## aqueous conversion of [Hf(C6H5O7)(OH)(H2O)3] (capped trigonal prismatic, singlet, ligand bound by 1 alcohol O and 2 carboxyl O, protonated at carboxyl O) to [Hf(C6H6O7)(OH)2(H2O)2] (pentagonal bipyramidal, singlet, ligand bound by 1 alcohol OH and 2 carboxyl O, protonated at carboxyl O and coordinated alcohol O), balanced by liquid water; ligand, in any protonation state: citrate
ωB97M-V/SMD//B3LYP-D4 with 12 explicit outer waters and a learned potential's vibrations results
remark: not checked against measurements; unsure by about 10 kJ/mol
ΔG° at 25 °C: 38.0 kJ/mol

## MoH2Cp2 adsorbed on Mo(110) precovered with 1.7 (Cp) per nm², simulation cell of 1.75 nm² in the surface plane
rev-vdW-DF2 results
nearest-neighbor distance from adsorbate Mo to surface Mo: 2.65 Å
nearest surface Mo distance from adsorbate C: 2.15 Å
nearest surface Mo distance from adsorbate H: 1.91 Å
r_max(Mo–C), adsorbate-internal bonds: 2.39 Å
longest carbon-carbon bond length in the adsorbate: 1.52 Å
r_max(Mo–H), adsorbate-internal bonds: 2.09 Å